Simulation summary

According to r2SCAN+rVV10, TaCo2Te2 (Pnma) has a Co 3d partial density of states at the Fermi level per eV per Co atom of 0.33, a Ta 5d partial density of states at the Fermi level per eV per Ta atom of 0.28, a Te 5s partial density of states at the Fermi level per eV per Te atom of 0.008 and a Te 5p partial density of states at the Fermi level per eV per Te atom of 0.22.

According to r²SCAN, SnSc2O2 (I4/mmm) has a Sc 3d partial density of states at the Fermi level per eV per Sc atom of 0.13, a Sn 5s partial density of states at the Fermi level per eV per Sn atom of 0.048, a Sn 5p partial density of states at the Fermi level per eV per Sn atom of 0.49 and an O 2p partial density of states at the Fermi level per eV per O atom of 0.021.

According to r²SCAN, Ga2Pd2MgSr (P-3m1) has a Sr 4d partial density of states at the Fermi level per eV per Sr atom of 0.41, a Pd 4d partial density of states at the Fermi level per eV per Pd atom of 0.23, a Ga 4s partial density of states at the Fermi level per eV per Ga atom of 0.054 and a Ga 4p partial density of states at the Fermi level per eV per Ga atom of 0.77.

At the r²SCAN level, Pd2ZrLa (P4/mmm) shows a La 5d partial density of states at the Fermi level per eV per La atom of 1.23, a La 4f partial density of states at the Fermi level per eV per La atom of 0.12, a Zr 4d partial density of states at the Fermi level per eV per Zr atom of 1.00 and a Pd 4d partial density of states at the Fermi level per eV per Pd atom of 0.19.

According to r²SCAN, AgSrF6 (R-3m) has an Ag 4d partial density of states at the Fermi level per eV per Ag atom of 0.69, a Sr 4d partial density of states at the Fermi level per eV per Sr atom of 0.011 and a F 2p partial density of states at the Fermi level per eV per F atom of 0.21.

At the r²SCAN level, InAg2CaS4 (I-42m) shows an Ag 4d partial density of states at the Fermi level per eV per Ag atom of 0.16, a Ca 3d partial density of states at the Fermi level per eV per Ca atom of 0.006, an In 5s partial density of states at the Fermi level per eV per In atom of 0.007, an In 5p partial density of states at the Fermi level per eV per In atom of 0.024 and a S 3p partial density of states at the Fermi level per eV per S atom of 0.20.

At the r²SCAN level, V5Ge2B (I4/mcm) shows a V 3d partial density of states at the Fermi level per eV per V atom of 0.75, a Ge 4s partial density of states at the Fermi level per eV per Ge atom of 0.011, a Ge 4p partial density of states at the Fermi level per eV per Ge atom of 0.11 and a B 2p partial density of states at the Fermi level per eV per B atom of 0.081.

According to r2SCAN+rVV10, MnNiCuTe3 (P21/m) has a Cu 3d partial density of states at the Fermi level per eV per Cu atom of 0.11, a Ni 3d partial density of states at the Fermi level per eV per Ni atom of 0.80, a Mn 3d partial density of states at the Fermi level per eV per Mn atom of 0.24, a Te 5s partial density of states at the Fermi level per eV per Te atom of 0.009 and a Te 5p partial density of states at the Fermi level per eV per Te atom of 0.44.

According to r²SCAN, Pt2NbTi5 (P-4m2) has a Ti 3d partial density of states at the Fermi level per eV per Ti atom of 0.71, a Nb 4d partial density of states at the Fermi level per eV per Nb atom of 0.71 and a Pt 5d partial density of states at the Fermi level per eV per Pt atom of 0.19.

At the r²SCAN level, Zn5Fe (Cm) shows a Fe 3d partial density of states at the Fermi level per eV per Fe atom of 1.10 and a Zn 3d partial density of states at the Fermi level per eV per Zn atom of 0.008.

At the r²SCAN level, Co3Hf2Sc (P-3m1) shows a Sc 3d partial density of states at the Fermi level per eV per Sc atom of 0.29, a Hf 5d partial density of states at the Fermi level per eV per Hf atom of 0.46 and a Co 3d partial density of states at the Fermi level per eV per Co atom of 0.17.

According to r²SCAN, Au2HfSc (P4/mmm) has a Sc 3d partial density of states at the Fermi level per eV per Sc atom of 1.10, a Hf 5d partial density of states at the Fermi level per eV per Hf atom of 1.43 and an Au 5d partial density of states at the Fermi level per eV per Au atom of 0.13.

At the r²SCAN level, IrZrP (P21/m) shows a Zr 4d partial density of states at the Fermi level per eV per Zr atom of 0.45, an Ir 5d partial density of states at the Fermi level per eV per Ir atom of 0.24 and a P 3p partial density of states at the Fermi level per eV per P atom of 0.068.

According to r²SCAN, VRhPt (C2/m) has a V 3d partial density of states at the Fermi level per eV per V atom of 0.77, a Rh 4d partial density of states at the Fermi level per eV per Rh atom of 0.56 and a Pt 5d partial density of states at the Fermi level per eV per Pt atom of 0.20.

At the r²SCAN level, RuNiCr2 (P4/mmm) shows a Cr 3d partial density of states at the Fermi level per eV per Cr atom of 1.00, a Ni 3d partial density of states at the Fermi level per eV per Ni atom of 0.51 and a Ru 4d partial density of states at the Fermi level per eV per Ru atom of 1.10.

At the r²SCAN level, Ga4Rh2LaSr (Amm2) shows a Sr 4d partial density of states at the Fermi level per eV per Sr atom of 0.29, a La 5d partial density of states at the Fermi level per eV per La atom of 0.57, a La 4f partial density of states at the Fermi level per eV per La atom of 0.077, a Rh 4d partial density of states at the Fermi level per eV per Rh atom of 0.41, a Ga 4s partial density of states at the Fermi level per eV per Ga atom of 0.050 and a Ga 4p partial density of states at the Fermi level per eV per Ga atom of 0.37.

According to r²SCAN, VCo4Ge2 (R-3m) has a V 3d partial density of states at the Fermi level per eV per V atom of 0.68, a Co 3d partial density of states at the Fermi level per eV per Co atom of 0.54, a Ge 4s partial density of states at the Fermi level per eV per Ge atom of 0.017 and a Ge 4p partial density of states at the Fermi level per eV per Ge atom of 0.18.

According to r²SCAN, HfTaB2 (Amm2) has a Hf 5d partial density of states at the Fermi level per eV per Hf atom of 0.46, a Ta 5d partial density of states at the Fermi level per eV per Ta atom of 0.53 and a B 2p partial density of states at the Fermi level per eV per B atom of 0.073.

At the r²SCAN level, Mg8CoSn2 (C2/m) shows a Co 3d partial density of states at the Fermi level per eV per Co atom of 1.02, a Sn 5s partial density of states at the Fermi level per eV per Sn atom of 0.035 and a Sn 5p partial density of states at the Fermi level per eV per Sn atom of 0.44.

According to r²SCAN, In2Ni3Mg (Cmmm) has a Ni 3d partial density of states at the Fermi level per eV per Ni atom of 0.63, an In 5s partial density of states at the Fermi level per eV per In atom of 0.056 and an In 5p partial density of states at the Fermi level per eV per In atom of 0.31.

According to r²SCAN, AlPdCa (Pbcm) has a Ca 3d partial density of states at the Fermi level per eV per Ca atom of 0.33, a Pd 4d partial density of states at the Fermi level per eV per Pd atom of 0.10 and an Al 3p partial density of states at the Fermi level per eV per Al atom of 0.40.

At the r²SCAN level, In2Mg3K (Immm) shows an In 5s partial density of states at the Fermi level per eV per In atom of 0.051 and an In 5p partial density of states at the Fermi level per eV per In atom of 1.35.

According to r²SCAN, RuRhIn2 (P4/mmm) has a Ru 4d partial density of states at the Fermi level per eV per Ru atom of 0.69, a Rh 4d partial density of states at the Fermi level per eV per Rh atom of 0.53, an In 5s partial density of states at the Fermi level per eV per In atom of 0.007 and an In 5p partial density of states at the Fermi level per eV per In atom of 0.10.

According to r²SCAN, Co4FeV3 (Amm2) has a V 3d partial density of states at the Fermi level per eV per V atom of 0.81, a Fe 3d partial density of states at the Fermi level per eV per Fe atom of 0.42 and a Co 3d partial density of states at the Fermi level per eV per Co atom of 0.33.